Simulation summary

With r2SCAN-D4/SMD//B3LYP-D4, we obtain for Si-N bond breaking by 2 HF (aqueous, Si3N4 cluster model Si(OH)₃-N(SiH₃)₂) (associative route in 1 M pre-associated etchant with 3 extra explicit solvent waters) (remark: this method missed its lab check) a ΔG of the product complex vs. separated reactants (25 °C) of -25.6 kJ mol⁻¹.
With LC-ωPBE-D3(BJ)/SMD//B3LYP-D4, we obtain for the aqueous reaction SnF₃-OSi(OH)₃ + HCl (Sn–O cleavage, Sn silicate cluster model) (3 more waters included explicitly, 1 mol dm⁻³ etchant with its components already associated, metal first takes up the new ligand) (remark: this method missed its lab check; includes the metal's uptake of water; the metal may hold too few waters; forms with a further bridge, which can be much lower, were left out) a ΔG of the product complex vs. separated reactants (25 °C) of -130.0 kJ mol⁻¹.
Calculations on Mo-O bond breaking by HF₂⁻(aq) in MoO₃ modeled as a MoO₂(OH)-OMoO₂OH cluster (1 M etchant, 6 more waters treated explicitly, bond from the metal to the incoming group forms first) with LC-ωPBE-D3(BJ)/SMD//B3LYP-D4 (remark: this method missed its lab check; includes the metal's uptake of water; the metal may hold too few waters; forms with a further bridge, which can be much lower, were left out) yield a ΔG of the product complex vs. separated reactants (25 °C) of -42.8 kJ mol⁻¹.
With ωB97M-V/C-PCM//B3LYP-D4, we obtain for the breaking of the germanium–germanium bond in Ge(OH)₃-GeH₃ (a molecular model of germanium) by the HF₂⁻ anion with the NH₄⁺ cation in water (associative route in 1 M pre-associated etchant with 3 extra explicit solvent waters) (remark: this method missed its lab check) a ΔG of the product complex vs. separated reactants (25 °C) of -16.3 kJ mol⁻¹.
Calculations on the aqueous cleavage of the Ge-Ge bond of Ge(OGeH₃)₂(GeH₃)-GeH₃ (a cluster model of germanium under its native oxide) by OH⁻ (3 added explicit waters, c(etchant) = 1 mol/L, along the associative path) with ωB97M-V/C-PCM//B3LYP-D4 (remark: this method missed its lab check) yield a ΔG of the product complex vs. separated reactants (25 °C) of -2.2 kJ mol⁻¹.
With ωB97M-V/SMD//B3LYP-D4, we obtain for the aqueous cleavage of the Si-O bond of Si(OH)2-O in the ring Si(OH)2O(SiH2O)3 (a cluster model of SiO2) by HF with HCl (associative route in 1 M pre-associated etchant with 3 extra explicit solvent waters) (remark: this method missed its lab check) a ΔG of the product complex vs. separated reactants (25 °C) of 7.1 kJ mol⁻¹.
With PBE0-D3(BJ)/SMD//B3LYP-D4, we obtain for Si-O bond breaking by H₃PO₄(aq) in SiO₂ modeled as a Si(OSiH₃)(OH)₂-OSiH₃ cluster (with 1 more explicit water and 1 M etchant, adduct-forming associative path) (remark: this method missed its lab check) a ΔG of the product complex vs. separated reactants (25 °C) of 21.5 kJ mol⁻¹.
With ωB97M-V/C-PCM//B3LYP-D4, we obtain for the aqueous cleavage of the Si-P bond of SiH2(OH)-PH2 (a cluster model of phosphorus-doped silicon) by water (helped by NH3) (3 further explicit waters, etchant at 1 mol/L, associative path) (remark: this method missed its lab check) a ΔG of the product complex vs. separated reactants (25 °C) of -50.6 kJ mol⁻¹.
Calculations on the aqueous cleavage of the Si-Si bond of SiH2(OH)-SiH3 (a cluster model of silicon) by NH2O⁻ (3 further explicit waters, etchant at 1 mol/L, associative path) with ωB97M-V/C-PCM//B3LYP-D4 (remark: this method missed its lab check) yield a ΔG of the product complex vs. separated reactants (25 °C) of -113.9 kJ mol⁻¹.
Calculations on the Ta–N bond-breaking step in wet etching of surface-oxidized tantalum nitride by aqueous H₂O₂ (TaO(OH)₂-NHTaO(OH)₂ cluster, no O–O scission) (1 M etchant, 3 more waters treated explicitly, bond from the metal to the incoming group forms first) with PBE0-D3(BJ)/SMD//B3LYP-D4 (remark: this method missed its lab check; includes the metal's uptake of water; the metal may hold too few waters; forms with a further bridge, which can be much lower, were left out) yield a ΔG of the product complex vs. separated reactants (25 °C) of -172.0 kJ mol⁻¹.
Calculations on HCl-induced cleavage of the In-O bond in the In(OH)₂(H₂O)-OSn(OH)₃ cluster model of an In, Ga, Zn or Sn oxide (e.g. IGZO or ITO), in aqueous solution (3 more waters included explicitly, 1 mol dm⁻³ etchant with its components already associated, metal first takes up the new ligand) with PBE0-D3(BJ)/SMD//B3LYP-D4 (remark: this method missed its lab check; includes the metal's uptake of water; the metal may hold too few waters; forms with a further bridge, which can be much lower, were left out) yield a ΔG of the product complex vs. separated reactants (25 °C) of -109.6 kJ mol⁻¹.
Calculations on Si-Ge bond breaking by OH⁻(aq) in SiGe modeled as a SiH₂(GeH₃)-GeH₃ cluster (no additional explicit waters, 1 M etchant, associative pathway) with r2SCAN-D4/SMD//B3LYP-D4 (remark: this method missed its lab check; with so few waters the separated reactants lie too high, so the etchant seems too reactive) yield a ΔG of the product complex vs. separated reactants (25 °C) of -80.3 kJ mol⁻¹.
With r2SCAN-D4/SMD//B3LYP-D4, we obtain for the reaction of Si(OH)₃–OSiH₃ (model compound for SiO₂) with H₃PO₄ and the H₃O⁺ ion that cleaves the Si–O linkage in water (associative route in 1 M pre-associated etchant with 3 extra explicit solvent waters) (remark: this method missed its lab check) a ΔG of the product complex vs. separated reactants (25 °C) of 32.6 kJ mol⁻¹.
With DLPNO-CCSD(T)/CBS//B3LYP-D4 plus ωB97M-V/SMD solvation, we obtain for the aqueous cleavage of the Si-N bond of Si(NH₂)(OH)₂-NH₂ (a cluster model of silicon nitride) by the HO₂⁻ anion with its O-O bond intact (3 added explicit waters, c(etchant) = 1 mol/L, along the associative path) (remark: this method missed its lab check) a ΔG of the product complex vs. separated reactants (25 °C) of -31.2 kJ mol⁻¹.